Simulation summary

Within r²SCAN molecular dynamics, the recoil ejection of SiF from the surface of Si(110), with one H on each top Si atom, then modified (H replaced by F: 9.6 per nm²) (kick along the outward normal to the group SiF as a whole, which has 3 Si-Si bonds to the surface and whose Si lies 1.34 Å below the highest atom, 1.25 nm² cell at 0 K, one trajectory after a recoil of 8.71 eV) is found to have a sum of the sphere-projected local magnetic moments on the SiF at 8.89 fs of 0.00 Bohr magnetons, a sum of the sphere-projected local magnetic moments on the SiF at 18.4 fs of 0.00 Bohr magnetons, a sum of the sphere-projected local magnetic moments on the SiF at 29.08 fs of 0.00 Bohr magnetons, a sum of the sphere-projected local magnetic moments on the SiF at 42.29 fs of 0.00 Bohr magnetons, a sum of the sphere-projected local magnetic moments on the SiF at 58.42 fs of 0.00 Bohr magnetons and a sum of the sphere-projected local magnetic moments on the SiF at 80.29 fs of 0.12 Bohr magnetons.